| crystal | system | theory | remark | core-level Hf 4f7/2 binding-energy shift (relative to the substrate's own line) [eV] | initial-state part of the Hf 4f7/2 shift (relative to the substrate's own line) [eV] | final-state (screening) part of the Hf 4f7/2 shift (relative to the substrate's own line) [eV] |
|---|---|---|---|---|---|---|
| clean (1̄11)-oriented monoclinic HfO₂ surface | surface Hf atom (bonded to 7 O, and to Cl of the adsorbate; 1.5 Å below the adsorbate-free surface's top heavy atom) beside the adsorbed product of the step HfCl3* → HfCl2* + Cl* (earlier: HfCl4 dissociates at its bond to Cl), adsorbate coverage of 0.76 per nm² | r2SCAN ΔSCF on r2SCAN+rVV10 geometries | its lab check passed, but had no case like this; the product may have lower forms; less sure for a transition metal in a compound | 0.04 | 0.01 | 0.03 |